DFT results

HSE06 on r2SCAN geometries gives a Ga atom (with a share of the trapped electrons; neighbours O at 1.86, 1.93 and 1.94 Å; nearest metal Ga at 2.49 Å; 3.1 Å from the defect) at interstitial H (charge -1; as a hydroxyl; nearest metals In at 2.3 Å, Ga at 2.5 Å, Ga at 2.6 Å, Ga at 2.7 Å and Zn at 3.0 Å) in a-In–Ga–Zn–O with cation ratio In:Ga:Zn = 2:3:1 (remark: such values missed their lab check; a learned potential made the glass; metals trap two of the electrons, and in HSE06 such forms are almost never as stable as charge +1; includes a lasting rearrangement of the glass) a C_Q(⁷¹Ga) of -25.1 MHz and an electric field gradient asymmetry parameter of 0.69. DFT-HSE06 predicts that Ptᵢ in 4H-SiC (P6₃mc) (4H polytype, charge -1, spin 1/2, about C1 symmetry, nucleus: Si with 4 C at 1.84 to 1.89 Å, 2.98 Å from the atom with the most spin) (remark: rough, as it's sensitive to the k-mesh; the isotropic part lacks core polarization) has a ²⁹Si isotropic hyperfine coupling constant of -21.1 MHz and a b(²⁹Si) (A∥ = a + 2b) of -1.59 MHz. B3LYP-D4/C-PCM gives the second transition state in the aqueous oxidation of the Si-H bond of SiH2(GeH3)-H (a cluster model of SiGe) by H2O2 with NH3 (3 further explicit waters, etchant at 1 mol/L, its parts already together, multistep oxidation; at this point: H-O forms, Si-H breaks and O-O breaks) a length of the Si–H bond to the leaving group of 1.613 Å and an imaginary-mode frequency νi (magnitude) of 632 1/cm. ωB97M-V/SMD//B3LYP-D4 predicts that the breaking of the Si-O bond in a cluster model of SiO₂, SiF₃-OSiH₃, on reaction with HF₂⁻ in the aqueous phase (2 further explicit waters, etchant at 1 mol/L, an alternative to the lowest path found, associative path) (remark: this method missed its lab check; rough, as a constrained structure stands in for a saddle) has a Δ‡G at 25 °C (greatest increase from the reactants or any preceding local minimum) of 28.2 kJ mol⁻¹. LAK on r2SCAN geometries predicts that an O atom (bonded to 2 Ga and 1 Zn; 2.91 Å from the defect) at interstitial H (charge +1; as a hydroxyl; nearest metals Ga at 2.4 Å, Zn at 2.6 Å, In at 3.0 Å, Ga at 3.1 Å and Zn at 3.3 Å) in a-In–Ga–Zn–O with cation ratio In:Ga:Zn = 1:3:2 (remark: such values missed their lab check; a learned potential made the glass) has a ¹⁷O quadrupolar coupling constant C_Q of 4.76 MHz. DFT-r2SCAN gives an O atom (bonded to 1 Ga and 3 Zn; 3.49 Å from the defect) at interstitial H (charge -1; as H on metal; nearest metals Zn at 1.7 Å, Zn at 2.0 Å, Zn at 2.4 Å, Zn at 2.5 Å and Zn at 2.9 Å) in non-crystalline Ga-Zn oxide of metal composition Ga:Zn = 1:5 (remark: such values missed their lab check; a learned potential made the glass; usually not the lowest form at this charge) a ¹⁷O quadrupolar coupling constant C_Q of -3.13 MHz and an electric field gradient asymmetry parameter of 0.61. LAK with a full core hole on r2SCAN geometries predicts that an O atom (of a hydroxyl; neighbours In at 2.18 Å (which has 5 O), In at 2.20 Å (6 O), Zn at 2.38 Å (5 O); H at 0.998 Å; 1.0 Å from the defect) at interstitial H (charge +1; as a hydroxyl; nearest metals Zn at 2.4 Å, Ga at 2.4 Å, In at 2.4 Å, In at 2.5 Å and Zn at 2.6 Å) in a-In–Ga–Zn–O with cation ratio In:Ga:Zn = 5:1:3 (1 eV broadening, energy scale calibrated to ZnO's measured peak) (remark: such values missed their lab check; a learned potential made the glass) has a photon energy at which the O K-edge absorption cross section first reaches 0.25 Mb of 533.22 eV, a centre of gravity of the oxygen K-edge X-ray absorption spectrum over 528–548 eV of 539.19 eV and a position of the only O K-edge absorption peak of 538.6 eV. r2SCAN molecular dynamics predicts that one impact of a neutral 50 eV Ar atom on (101) face of α-cristobalite SiO₂ carrying 2.4 OTMS and 2.4 OH per nm² (incident along the normal, on a line that passes 1.79 Å from H 0.4 Å above the top and 1.19 Å from H 0.1 Å below the top, slab at 0 K, depths below the host's highest atom, negative above it) (remark: the slab is thin for this impact; one trajectory, not a mean) has a projectile depth d(t = 0.8 fs) of -3.04 Å, a projectile depth d(t = 5 fs) of -2.39 Å, a projectile depth d(t = 9.2 fs) of -1.74 Å, a projectile depth d(t = 13.4 fs) of -1.10 Å, a projectile depth d(t = 17.7 fs) of -0.46 Å and a projectile depth d(t = 22 fs) of 0.18 Å. DFT-r2SCAN gives the Na_{Zn}–Na_{Zn} center in zinc blende ZnS (charge 0, atom: Na with 6 S at 2.59 to 3.24 Å and 3 Zn at 2.90 to 3.00 Å, part of the defect) a ground-state partial charge on sodium from Bader analysis of 0.83 e. HSE06 on r2SCAN geometries gives a Zn atom (bonded to 4 O; 2.92 Å from the defect) at an O vacancy holding two H (charge 0; as two H on metals; the missing O was bonded to 3 In and 1 Zn; nearest metals In at 2.1 Å, In at 2.1 Å, Zn at 2.3 Å, In at 2.5 Å and Zn at 2.9 Å) in a-In–Ga–Zn–O with cation ratio In:Ga:Zn = 3:1:1 (remark: such values missed their lab check; a learned potential made the glass; the sign means little, as η is near 1) a ⁶⁷Zn C_Q of -20.5 MHz. DFT-PBEsol predicts that titanium-doped HfO₂, monoclinic P21/c polymorph, 6.25% cation-site doping (clamped to the polar phase's (111) plane at -2% biaxial strain, in its own lowest orientation, one quasi-random Hf30Ti2O64 cell) (remark: not checked against measurements; the monoclinic phase is strongly distorted) has an energy relative to the polar orthorhombic Pca2_1 film of -10.5 meV per formula unit. transition-state theory with Eckart tunneling on ωB97M-V//ωB97X-D3(BJ) gives the gas-phase ligand exchange SiH2(CH2CH3)(N(CH3)2) + Zn(C2H5)2 → SiH(CH2CH3)2(N(CH3)2) + ZnH(C2H5) (remark: not checked against measurements) a log10 P_rxn (per collision, T = 100 °C, high-pressure limit) of -19.0, a log10 P_rxn (per collision, T = 200 °C, high-pressure limit) of -16.6, a log10 P_rxn (per collision, T = 300 °C, high-pressure limit) of -15.0 and a log10 P_rxn (per collision, T = 400 °C, high-pressure limit) of -13.8.